Simulation summary

Crystal, Case, Theory, Remark, Nuclear quadrupole coupling constant C_Q of ⁷¹Ga [MHz], Asymmetry parameter of the nuclear quadrupole interaction
InGaZnO4 in the amorphous phase, "Ga atom (with a share of the trapped electrons; neighbours O at 1.85, 1.90 and 1.95 Å; nearest metal In at 2.68 Å; 1.79 Å from the defect) at an O vacancy (charge 0; the missing O was bonded to 1 In, 1 Ga and 2 Zn; nearest metals Ga at 1.8 Å, In at 2.3 Å, Zn at 2.5 Å, Zn at 2.5 Å and Zn at 3.2 Å)", r2SCAN, "such values missed their lab check; a learned potential made the glass; the sign means little, as η is near 1", -22.7, 0.90